orthorhombic Cs$_2$V$_4$O$_{11}$ (Pmm2)
functional: GW (G0W0 from r²SCAN)
calculated band gap: 4.30 eV

tetragonal CdIn$_4$I$_2$Br$_4$ (P4/mnc)
functional: DD-RSH-CAM with spin-orbit coupling
calculated band gap: 1.92 eV

Mg2Co5SiB2 (P4/mbm)
functional: DFT-PBEsol
mean linear thermal expansion at 300 K in the full quasi-harmonic approximation by PBEsol: 9.5 10⁻⁶/K
share of the other modes' expansion at 300 K that stiffening modes cancel, by PBEsol: 0.0 %

Ca2HfTiO6 (R3)
functional: mBJ
calculated excess of the least direct gap over the band gap in mBJ: 0.01 eV

tetragonal ScSn (I4$_1$/amd)
functional: DFT-r2SCAN
resistivity at 300 K of a square wire 8 nm wide in r2SCAN: 55.2 μΩ cm

CuAlSbI (Pmm2)
functional: DFT-HSE06
calculated band gap: 0.17 eV

rhombohedral BiCuS$_2$ (R-3m)
functional: a calculation of effective masses (r²SCAN on HSE06's structure, without spin-orbit coupling)
mean hole mass: 0.339 mₑ
density-of-states mass of the electrons: 0.736 mₑ
electron mass in the lightest direction: 0.25 mₑ
electron mass in the heaviest direction: 0.29 mₑ
electrons' distance to the next band at their edge: 2.74 eV
density-of-states mass of the holes: 1.768 mₑ

CsRbBr5Cl (Pmn21)
functional: r²SCAN+rVV10
density: 3.89 g/cm³
energy above competing phases: 5 meV/atom
cohesive energy: 2.43 eV/atom

rhombohedral Li$_4$ZnN$_2$ (R-3m)
functional: DFT-r2SCAN
volume: 10.2 Å³ per atom

tetragonal Cu$_2$As (P4/nmm)
functional: anisotropic Eliashberg theory in PBEsol
superconducting temperature by anisotropic Eliashberg theory: 0.3 K

cubic Cs$_2$ZrCl$_6$ (Fm-3m)
functional: DFT-r2SCAN
formation energy: -2.33 eV per atom
observed: formation enthalpy = -1992 kJ/mol (298 K)

orthorhombic RbCu$_2$Br$_3$ (Cmcm)
functional: r²SCAN+rVV10
lowest optical vibration: 10 cm⁻¹
highest vibration at Γ, with the longitudinal shift: 223 cm⁻¹
frequency of Cu in step with its own copies: 112 cm⁻¹

orthorhombic ReFeB (Pnma)
functional: DFT-r2SCAN
density: 13.57 g/cm³
cohesive energy: 6.34 eV/atom
states at Fermi level: 0.444 per eV per atom

hexagonal GeSb$_2$Te$_4$
functional: r²SCAN+D4
holes' least distance to the next band, among the states near their edge: 0.59 eV
hole mass in the lightest direction: 0.09 mₑ
hole mass in the heaviest direction: 0.69 mₑ
holes' distance to the next band at their edge: 1.17 eV
complexity factor of the electrons: 15.1

hexagonal WMoC$_2$ (P-6m2)
functional: DFT-r2SCAN
volume: 10.4 Å³ per atom

rhombohedral Cs$_6$CdPb$_8$ (R-3)
functional: r²SCAN+rVV10
magnetic moment: 0.00 μB per atom

tetragonal RhIr$_3$Al$_4$ (P4/mmm)
functional: DFT-PBEsol
phonon-limited resistivity at 300 K along the best direction: 4.86 μΩ cm
ratio of the highest to the lowest resistivity by direction: 1.01
resistivity at 300 K of a square wire 8 nm wide: 34.4 μΩ cm

CaMgCd2 (Fm-3m)
functional: DFT-r2SCAN
magnetic moment: 0.00 μB per atom

Li3CrO3F (P2/m)
functional: r²SCAN+U
formation energy: -2.43 eV per atom

elpasolite K$_2$NaScF$_6$
functional: DFT-HSE06
calculated band gap: 9.29 eV

rhombohedral SbBr$_3$ (R-3)
functional: r²SCAN+rVV10
magnetic moment: 0.00 μB per atom

monoclinic Li$_2$ZnF$_4$ (C2/m)
functional: r²SCAN+rVV10
density: 3.29 g/cm³
energy above competing phases: 41 meV/atom
cohesive energy: 4.11 eV/atom

Sr2Sb (I4/mmm)
functional: DFT-PBEsol
formation energy: -0.89 eV per atom

half-Heusler ScPdSb (F-43m), temperature: 300
functional: Boltzmann equation in PET-MAD, on a structure that the potential relaxed and DFT didn't
mean lattice thermal conductivity at 300 K by the Boltzmann equation in a learned potential: 14.31 W/(m K)
lattice thermal conductivity in its best direction at 300 K by the Boltzmann equation in a learned potential: 14.31 W/(m K)
lattice thermal conductivity in its worst direction at 300 K by the Boltzmann equation in a learned potential: 14.31 W/(m K)
ratio of the best direction's lattice thermal conductivity to the worst's at 300 K by the Boltzmann equation in a learned potential: 1.00
mean lattice thermal conductivity with one isotope of each element at 300 K by the Boltzmann equation in a learned potential: 14.70 W/(m K)
mean width of the phonons, as a share of their frequency, at 300 K by the Boltzmann equation in a learned potential: 0.5 %